B20 MnSi (space group P213)
functional: GGA-PBE
density of states within about 0.2 eV of the Fermi level: 0.596 states/eV per atom
spin polarisation near the Fermi level: -50.92 %
largest spin moment on one atom: 1.041 μB
experiment: ordered moment = 0.4 μB (cubic B20, for Mn, helimagnetic ordered state)

Hf4ZrN5 (space group R-3m), +3% biaxial strain in the (010) plane
functional: GGA-PBEsol
density of states within about 0.2 eV of the Fermi level: 0.307 states/eV per atom
energy relative to the unstrained cell: 32.75 meV/atom
mean in-plane stress, positive in tension: 14.79 GPa

CoCu (space group P6₃/mmc), (0001)-plane biaxial strain: +1.5%, cell clamped out of plane
functional: AM05
density of states within about 0.2 eV of the Fermi level: 1.041 states/eV per atom
mean Fermi velocity: 3.048 10⁵ m/s
spin polarisation near the Fermi level: -66.94 %
largest spin moment on one atom: 1.546 μB

SrCd₂Ge₂ (space group I4/mmm)
functional: PBEsol+D3(BJ)
density of states within about 0.2 eV of the Fermi level: 0.404 states/eV per atom